Computed values

Calculations on BaHgSe2 (R-3m) with PBEsol yield a mean electron effective mass of 0.33 electron masses. With PBE+D3(BJ), we obtain for Cd3Bi2S2Cl8 (C2/m) a mean electron effective mass of 0.79 electron masses.